Calculated properties

formula  space group  theory  result  experiment
ZnNi4La2Ge3  P4mm  DFT-PBEsol  density ρ 7.83 g/cc; decomposition energy (negative if stable) 53 meV atom⁻¹; electronic DOS g(E_F) 0.94 per eV per atom  -
Y2AsSe  R-3m  DFT-r2SCAN  density ρ 5.65 g/cc; decomposition energy (negative if stable) -7 meV atom⁻¹; cohesive energy E_c 5.40 eV per atom; electronic DOS g(E_F) 0.34 per eV per atom  -
Ta4CN  C2/m  DFT-r2SCAN  density ρ 15.27 g/cc; decomposition energy (negative if stable) 47 meV atom⁻¹; electronic DOS g(E_F) 0.38 per eV per atom  -
Sn3InSc2  I4_1/amd  DFT-r2SCAN  density ρ 6.68 g/cc; decomposition energy (negative if stable) -5 meV atom⁻¹; cohesive energy E_c 3.86 eV per atom; electronic DOS g(E_F) 0.41 per eV per atom  -
Ta13W3  Amm2  r2SCAN+rVV10  density ρ 17.29 g/cc; decomposition energy (negative if stable) 21 meV atom⁻¹; cohesive energy E_c 8.38 eV per atom; electronic DOS g(E_F) 1.04 per eV per atom  -
Mg5VRh6  Cmmm  DFT-r2SCAN  density ρ 7.56 g/cc; decomposition energy (negative if stable) -19 meV atom⁻¹; cohesive energy E_c 4.36 eV per atom; electronic DOS g(E_F) 0.47 per eV per atom  -
Cu2LaSb2  P4/nmm  DFT-r2SCAN  density ρ 7.71 g/cc; decomposition energy (negative if stable) 91 meV atom⁻¹; cohesive energy E_c 3.94 eV per atom; electronic DOS g(E_F) 0.27 per eV per atom  -
AgCu4Sr  Cmmm  DFT-r2SCAN  density ρ 7.41 g/cc; decomposition energy (negative if stable) 33 meV atom⁻¹; cohesive energy E_c 3.44 eV per atom; electronic DOS g(E_F) 0.41 per eV per atom  -
NiSc4Ge8  Pmm2  DFT-r2SCAN  density ρ 5.89 g/cc; decomposition energy (negative if stable) 35 meV atom⁻¹; cohesive energy E_c 4.55 eV per atom; electronic DOS g(E_F) 0.28 per eV per atom  -
SnMgO3  Pnma  DFT-r2SCAN  density ρ 5.78 g/cc; cohesive energy E_c 4.94 eV per atom  -
SrGe4O9  P321  DFT-r2SCAN  density ρ 4.87 g/cc; decomposition energy (negative if stable) -7 meV atom⁻¹; cohesive energy E_c 5.14 eV per atom  -
SnIrLa3  Pnma  DFT-r2SCAN  density ρ 7.80 g/cc; decomposition energy (negative if stable) -16 meV atom⁻¹; cohesive energy E_c 5.28 eV per atom; electronic DOS g(E_F) 0.67 per eV per atom  -
Al3Ag5  Amm2  DFT-r2SCAN  density ρ 7.83 g/cc; decomposition energy (negative if stable) 16 meV atom⁻¹; cohesive energy E_c 3.18 eV per atom; electronic DOS g(E_F) 0.23 per eV per atom  -
Pd5P  C2/m  DFT-r2SCAN  density ρ 10.47 g/cc; decomposition energy (negative if stable) 26 meV atom⁻¹; cohesive energy E_c 4.33 eV per atom; electronic DOS g(E_F) 0.46 per eV per atom  -
Ca2P6O17  P21  r2SCAN+rVV10  density ρ 2.92 g/cc; decomposition energy (negative if stable) 1 meV atom⁻¹; cohesive energy E_c 5.56 eV per atom  -
CuGdS2  P2_1/c  DFT-r2SCAN  density ρ 6.24 g/cc; decomposition energy (negative if stable) -24 meV atom⁻¹; cohesive energy E_c 5.05 eV per atom  -
Ta2Ni9Cu  P4/mmm  DFT-r2SCAN  density ρ 11.41 g/cc; decomposition energy (negative if stable) 14 meV atom⁻¹; cohesive energy E_c 5.35 eV per atom; electronic DOS g(E_F) 0.44 per eV per atom  -
MgPdZn2  I4/mmm  r2SCAN+rVV10  density ρ 7.44 g/cc; decomposition energy (negative if stable) 18 meV atom⁻¹; cohesive energy E_c 2.84 eV per atom; electronic DOS g(E_F) 0.20 per eV per atom  -
Cd4TeSe3  P-43m  r2SCAN+rVV10  density ρ 5.65 g/cc; decomposition energy (negative if stable) 11 meV atom⁻¹; cohesive energy E_c 2.64 eV per atom  -
cubic Lu2O3  -  DFT-r2SCAN  density ρ 9.51 g/cc; decomposition energy (negative if stable) -601 meV atom⁻¹; cohesive energy E_c 7.30 eV per atom  density = 9.42 g/cm³ (theoretical density)
Cd2Hg2TeSe3  C2  r2SCAN+rVV10  density ρ 6.83 g/cc; decomposition energy (negative if stable) 35 meV atom⁻¹; cohesive energy E_c 2.28 eV per atom  -
Ru3ThB2  P6/mmm  DFT-r2SCAN  density ρ 11.42 g/cc; decomposition energy (negative if stable) 18 meV atom⁻¹; cohesive energy E_c 6.75 eV per atom; electronic DOS g(E_F) 0.64 per eV per atom  -
Ga2Co5Mn  P4/mmm  DFT-r2SCAN  density ρ 8.79 g/cc; decomposition energy (negative if stable) -24 meV atom⁻¹; cohesive energy E_c 4.26 eV per atom; electronic DOS g(E_F) 0.39 per eV per atom  -
Li2ZnGeO4  Pc  r2SCAN+rVV10  density ρ 4.20 g/cc; decomposition energy (negative if stable) -21 meV atom⁻¹; cohesive energy E_c 4.62 eV per atom  -